Calculated properties

When 5H-AlCaSi is calculated with r²SCAN, the plasma energy is 3.27 eV, the root mean square (RMS) electron velocity on the Fermi surface is 5.01 ×10⁵ m/s, the λ × ρ_0 is 24.4 ×10⁻¹⁶ Ω m², the lowest plasma frequency ω_p is 1.99 eV, the maximum plasma frequency is 3.76 eV and the resistivity–mean free path product along the best axis is 19.3 ×10⁻¹⁶ Ω m². We ran r²SCAN on Ba₈Mg₂Sr (C2/m, No. 12) and found that its plasma energy is 1.28 eV, its root mean square (RMS) electron velocity on the Fermi surface is 1.85 ×10⁵ m/s, its λ × ρ_0 is 60.0 ×10⁻¹⁶ Ω m², its lowest plasma frequency ω_p is 1.19 eV, its maximum plasma frequency is 1.36 eV and its resistivity–mean free path product along the best axis is 53.7 ×10⁻¹⁶ Ω m². When B19 AuCd is calculated with r²SCAN, the plasma energy is 8.67 eV, the root mean square (RMS) electron velocity on the Fermi surface is 14.6 ×10⁵ m/s, the λ × ρ_0 is 9.80 ×10⁻¹⁶ Ω m², the lowest plasma frequency ω_p is 8.36 eV, the maximum plasma frequency is 8.99 eV and the resistivity–mean free path product along the best axis is 9.16 ×10⁻¹⁶ Ω m². When BiPd₇Sb₂ (I4/mmm, No. 139) is calculated with r²SCAN, the plasma energy is 3.94 eV, the root mean square (RMS) electron velocity on the Fermi surface is 4.27 ×10⁵ m/s, the λ × ρ_0 is 16.1 ×10⁻¹⁶ Ω m², the lowest plasma frequency ω_p is 3.21 eV, the maximum plasma frequency is 4.26 eV and the resistivity–mean free path product along the best axis is 13.6 ×10⁻¹⁶ Ω m². We ran r²SCAN on Ga₃SiSr₂ (P6̄m2, No. 187) and found that its plasma energy is 3.52 eV, its root mean square (RMS) electron velocity on the Fermi surface is 5.66 ×10⁵ m/s, its λ × ρ_0 is 23.7 ×10⁻¹⁶ Ω m², its lowest plasma frequency ω_p is 1.59 eV, its maximum plasma frequency is 4.16 eV and its resistivity–mean free path product along the best axis is 17.3 ×10⁻¹⁶ Ω m². When Sc6FeS2 (P-62m) is calculated with r²SCAN, the plasma energy is 1.93 eV, the root mean square (RMS) electron velocity on the Fermi surface is 1.79 ×10⁵ m/s, the λ × ρ_0 is 27.0 ×10⁻¹⁶ Ω m², the lowest plasma frequency ω_p is 1.34 eV, the maximum plasma frequency is 2.76 eV and the resistivity–mean free path product along the best axis is 14.1 ×10⁻¹⁶ Ω m². When Ag₄Al₃Ca₂Zn (P4̄m2, No. 115) is calculated with r²SCAN, the plasma energy is 6.00 eV, the root mean square (RMS) electron velocity on the Fermi surface is 7.61 ×10⁵ m/s, the λ × ρ_0 is 11.0 ×10⁻¹⁶ Ω m², the lowest plasma frequency ω_p is 5.45 eV, the maximum plasma frequency is 6.26 eV and the resistivity–mean free path product along the best axis is 9.89 ×10⁻¹⁶ Ω m². When La₂NiRu₂ (Immm, No. 71) is calculated with r²SCAN, the plasma energy is 4.31 eV, the root mean square (RMS) electron velocity on the Fermi surface is 4.64 ×10⁵ m/s, the λ × ρ_0 is 13.4 ×10⁻¹⁶ Ω m², the lowest plasma frequency ω_p is 2.66 eV, the maximum plasma frequency is 5.48 eV and the resistivity–mean free path product along the best axis is 9.31 ×10⁻¹⁶ Ω m². When AsNi₂ (Cmc2₁, No. 36) is calculated with r²SCAN, the plasma energy is 2.94 eV, the root mean square (RMS) electron velocity on the Fermi surface is 3.53 ×10⁵ m/s, the λ × ρ_0 is 21.5 ×10⁻¹⁶ Ω m², the lowest plasma frequency ω_p is 2.81 eV, the maximum plasma frequency is 3.10 eV and the resistivity–mean free path product along the best axis is 19.6 ×10⁻¹⁶ Ω m². We ran r²SCAN on ZrNbCu2Ge4 (P4mm) and found that its plasma energy is 3.21 eV, its root mean square (RMS) electron velocity on the Fermi surface is 5.87 ×10⁵ m/s, its λ × ρ_0 is 29.1 ×10⁻¹⁶ Ω m², its lowest plasma frequency ω_p is 1.76 eV, its maximum plasma frequency is 3.73 eV and its resistivity–mean free path product along the best axis is 22.0 ×10⁻¹⁶ Ω m². We ran r²SCAN on Pd2Cu3 (P4/mmm) and found that its plasma energy is 5.83 eV, its root mean square (RMS) electron velocity on the Fermi surface is 8.05 ×10⁵ m/s, its λ × ρ_0 is 12.2 ×10⁻¹⁶ Ω m², its lowest plasma frequency ω_p is 5.79 eV, its maximum plasma frequency is 5.91 eV and its resistivity–mean free path product along the best axis is 12.0 ×10⁻¹⁶ Ω m². We ran r²SCAN on Ag₄S₈Sb₃ (R3̄m, No. 166) and found that its plasma energy is 2.44 eV, its root mean square (RMS) electron velocity on the Fermi surface is 2.64 ×10⁵ m/s, its λ × ρ_0 is 23.2 ×10⁻¹⁶ Ω m², its lowest plasma frequency ω_p is 2.28 eV, its maximum plasma frequency is 2.52 eV and its resistivity–mean free path product along the best axis is 21.8 ×10⁻¹⁶ Ω m². When Cu₄La₃Si₄ (Immm, No. 71) is calculated with r²SCAN, the plasma energy is 3.20 eV, the root mean square (RMS) electron velocity on the Fermi surface is 4.45 ×10⁵ m/s, the λ × ρ_0 is 22.9 ×10⁻¹⁶ Ω m², the lowest plasma frequency ω_p is 2.31 eV, the maximum plasma frequency is 3.69 eV and the resistivity–mean free path product along the best axis is 18.2 ×10⁻¹⁶ Ω m². When Cu₈Ni₄Sc (I4/mmm, No. 139) is calculated with r²SCAN, the plasma energy is 3.98 eV, the root mean square (RMS) electron velocity on the Fermi surface is 3.91 ×10⁵ m/s, the λ × ρ_0 is 13.2 ×10⁻¹⁶ Ω m², the lowest plasma frequency ω_p is 3.97 eV, the maximum plasma frequency is 3.99 eV and the resistivity–mean free path product along the best axis is 12.7 ×10⁻¹⁶ Ω m². When Ba₂Ga₃PdZn₄ (P4̄m2, No. 115) is calculated with r²SCAN, the plasma energy is 4.28 eV, the root mean square (RMS) electron velocity on the Fermi surface is 5.86 ×10⁵ m/s, the λ × ρ_0 is 16.7 ×10⁻¹⁶ Ω m², the lowest plasma frequency ω_p is 2.98 eV, the maximum plasma frequency is 4.80 eV and the resistivity–mean free path product along the best axis is 13.3 ×10⁻¹⁶ Ω m². When HfAu4Al2 (R-3m) is calculated with r²SCAN, the plasma energy is 5.37 eV, the root mean square (RMS) electron velocity on the Fermi surface is 6.55 ×10⁵ m/s, the λ × ρ_0 is 12.0 ×10⁻¹⁶ Ω m², the lowest plasma frequency ω_p is 4.74 eV, the maximum plasma frequency is 5.66 eV and the resistivity–mean free path product along the best axis is 11.1 ×10⁻¹⁶ Ω m². We ran r²SCAN on Ca2Zn12Al5 (R-3m) and found that its plasma energy is 4.29 eV, its root mean square (RMS) electron velocity on the Fermi surface is 7.21 ×10⁵ m/s, its λ × ρ_0 is 20.8 ×10⁻¹⁶ Ω m², its lowest plasma frequency ω_p is 4.26 eV, its maximum plasma frequency is 4.35 eV and its resistivity–mean free path product along the best axis is 20.4 ×10⁻¹⁶ Ω m². We ran r²SCAN on AgBaMg₂Pt (I4mm, No. 107) and found that its plasma energy is 4.53 eV, its root mean square (RMS) electron velocity on the Fermi surface is 6.58 ×10⁵ m/s, its λ × ρ_0 is 17.1 ×10⁻¹⁶ Ω m², its lowest plasma frequency ω_p is 4.39 eV, its maximum plasma frequency is 4.80 eV and its resistivity–mean free path product along the best axis is 16.5 ×10⁻¹⁶ Ω m². When SrIrZn2 (R3m) is calculated with r²SCAN, the plasma energy is 4.11 eV, the root mean square (RMS) electron velocity on the Fermi surface is 5.44 ×10⁵ m/s, the λ × ρ_0 is 18.3 ×10⁻¹⁶ Ω m², the lowest plasma frequency ω_p is 2.64 eV, the maximum plasma frequency is 4.67 eV and the resistivity–mean free path product along the best axis is 15.0 ×10⁻¹⁶ Ω m². When Al₆NiPd₅ (Immm, No. 71) is calculated with r²SCAN, the plasma energy is 7.04 eV, the root mean square (RMS) electron velocity on the Fermi surface is 9.28 ×10⁵ m/s, the λ × ρ_0 is 9.46 ×10⁻¹⁶ Ω m², the lowest plasma frequency ω_p is 6.65 eV, the maximum plasma frequency is 7.23 eV and the resistivity–mean free path product along the best axis is 8.99 ×10⁻¹⁶ Ω m². When Ti2V3W2 (R-3m) is calculated with r²SCAN, the plasma energy is 3.42 eV, the root mean square (RMS) electron velocity on the Fermi surface is 2.72 ×10⁵ m/s, the λ × ρ_0 is 12.5 ×10⁻¹⁶ Ω m², the lowest plasma frequency ω_p is 2.64 eV, the maximum plasma frequency is 3.75 eV and the resistivity–mean free path product along the best axis is 10.3 ×10⁻¹⁶ Ω m². We ran r²SCAN on AuS₄Sc₆ (Cmcm, No. 63) and found that its plasma energy is 2.86 eV, its root mean square (RMS) electron velocity on the Fermi surface is 3.19 ×10⁵ m/s, its λ × ρ_0 is 20.9 ×10⁻¹⁶ Ω m², its lowest plasma frequency ω_p is 1.94 eV, its maximum plasma frequency is 3.68 eV and its resistivity–mean free path product along the best axis is 13.6 ×10⁻¹⁶ Ω m². We ran r²SCAN on MgZrPd2Zn2 (P-3m1) and found that its plasma energy is 5.03 eV, its root mean square (RMS) electron velocity on the Fermi surface is 4.98 ×10⁵ m/s, its λ × ρ_0 is 10.5 ×10⁻¹⁶ Ω m², its lowest plasma frequency ω_p is 4.37 eV, its maximum plasma frequency is 5.34 eV and its resistivity–mean free path product along the best axis is 9.76 ×10⁻¹⁶ Ω m². We ran r²SCAN on MoNiZr₄ (F4̄3m, No. 216) and found that its plasma energy is 1.53 eV, its root mean square (RMS) electron velocity on the Fermi surface is 1.48 ×10⁵ m/s and its λ × ρ_0 is 34.3 ×10⁻¹⁶ Ω m².